Calculated properties

According to r2SCAN+rVV10, NO2AsF6 [C2/m] has an average atomic basin volume of arsenic from Bader analysis of 5.0 Å^3, an average atomic basin volume of nitrogen from Bader analysis of 6.4 Å^3, an average atomic basin volume of oxygen from Bader analysis of 12.3 Å^3 and an average atomic basin volume of fluorine from Bader analysis of 14.0 Å^3.